With r2SCAN+rVV10, we obtain for potassium tetrachlorochromate(II) (K2CrCl4) [P2_1/c] a site magnetic moment (max.) of 3.41 μ_B, a volume magnetization μ0M of 0.00 T and an energy by which FM order is favored over the best competing order of -2 meV per magnetic atom.
With r²SCAN, we obtain for Fe4NiP [Cmmm] a site magnetic moment (max.) of 2.70 μ_B, a volume magnetization μ0M of 1.87 T, a magnitude of the spin polarization at the Fermi level of 36 % and an energy by which FM order is favored over the best competing order of 55 meV per magnetic atom.
Calculations on K4Cu3MnF12 [P4_2/mmc] with r²SCAN (remark: the magnetic order is undecided) yield a site magnetic moment (max.) of 3.98 μ_B, a volume magnetization μ0M of 0.13 T and an energy by which FM order is favored over the best competing order of -74 meV per magnetic atom.
With r2SCAN+U+rVV10, we obtain for CsTiCl4 [P4/mbm] (remark: the magnetic order is undecided) a site magnetic moment (max.) of 0.83 μ_B, a volume magnetization μ0M of 0.07 T and an energy by which FM order is favored over the best competing order of 0.0 meV per magnetic atom.
Calculations on Ta3Ni4IrPt2 [Pmmn] with r²SCAN yield a site magnetic moment (max.) of 0.18 μ_B, a volume magnetization μ0M of 0.00 T, a magnitude of the spin polarization at the Fermi level of 0.0 % and an energy by which FM order is favored over the best competing order of -1 meV per magnetic atom.
Calculations on Co6S7 [R3m] with r²SCAN yield a site magnetic moment (max.) of 2.06 μ_B, a volume magnetization μ0M of 0.11 T, a magnitude of the spin polarization at the Fermi level of 97 % and an energy by which FM order is favored over the best competing order of -38 meV per magnetic atom.
With GGA-PBE, we obtain for MgFeCo2 [Fm-3m] a site magnetic moment (max.) of 2.65 μ_B, a volume magnetization μ0M of 1.15 T, a magnitude of the spin polarization at the Fermi level of 57 % and an energy by which FM order is favored over the best competing order of 107 meV per magnetic atom.
With GGA-PBEsol, we obtain for NaCaCrF6 [P-31c] (remark: the magnetic order is undecided) a site magnetic moment (max.) of 2.35 μ_B, a volume magnetization μ0M of 0.29 T and an energy by which FM order is favored over the best competing order of 0.0 meV per magnetic atom.
With r2SCAN+rVV10, we obtain for K2CuNiCl6 [P2_1/c] a site magnetic moment (max.) of 1.49 μ_B, a volume magnetization μ0M of 0.00 T and an energy by which FM order is favored over the best competing order of -88.6 meV per magnetic atom.
Calculations on CoCu2Al2 [I4/mmm] with r²SCAN yield a site magnetic moment (max.) of 0.79 μ_B, a volume magnetization μ0M of 0.00 T, a magnitude of the spin polarization at the Fermi level of 0.0 % and an energy by which FM order is favored over the best competing order of -8.4 meV per magnetic atom.
Calculations on FeTiI4 [P-3m1] with r2SCAN+U+rVV10 yield a site magnetic moment (max.) of 3.64 μ_B, a volume magnetization μ0M of 0.00 T and an energy by which FM order is favored over the best competing order of -7 meV per magnetic atom.
With r2SCAN+U, we obtain for CrTiCl2F4 [C2/c] a site magnetic moment (max.) of 2.45 μ_B, a volume magnetization μ0M of 0.00 T and an energy by which FM order is favored over the best competing order of -2 meV per magnetic atom.